FrNbF6 [R-3], (11-20) surface, 12.2 Å film by PBEsol => surface energy σ 0.07 J/m²
UFe4Sn2 [P42/mnm, tetragonal], (100) surface plane, 7.1 Å thick by r²SCAN (remark: doubtful: it includes the strain energy of another functional's geometry) => surface energy σ 1.59 J/m²
Pd3S [Cmcm, orthorhombic], (100) surface plane, 14.6 Å thick by r2SCAN+SOC (remark: doubtful: it includes the strain energy of another functional's geometry) => surface energy σ 1.37 J/m²
LiBa2CuP2 [P-6m2, hexagonal], (11-20) surface plane, 10.7 Å thick by LDA (remark: doubtful: it includes the strain energy of another functional's geometry) => surface energy σ 0.82 J/m²
VMo2 [Cmcm, orthorhombic], (010) surface plane, 6.5 Å thick by r²SCAN => surface energy σ 3.22 J/m²
PtAl4Si [R-3m, rhombohedral], (10-10) surface plane, 6.1 Å thick by optB88-vdW (remark: doubtful: it includes the strain energy of another functional's geometry) => surface energy σ 1.22 J/m²
Zr8N3O2 [C2/m, monoclinic], (110) surface plane, 16.5 Å thick by PBEsol => surface energy σ 2.00 J/m²
La3CoGa3Ge2 [P-62m, hexagonal], (10-10) surface plane, 12.4 Å thick by MACE-MPA-0 (machine-learned potential) => surface energy σ 0.77 J/m²
Ag4Al3 [C2/m], (100) surface, 11.0 Å film by EAM (force field) => surface energy σ 1.02 J/m²
CeCuOTe [P4/nmm, tetragonal], (100) surface plane, 6.0 Å thick by r²SCAN => surface energy σ 0.63 J/m²
KCaBiI6 [P312], (11-20) surface, 15.8 Å film by HSE06 => surface energy σ 0.15 J/m²
Ta2W [I4/mmm, tetragonal], (001) surface plane, 14.6 Å thick by r2SCAN+SOC => surface energy σ 2.86 J/m²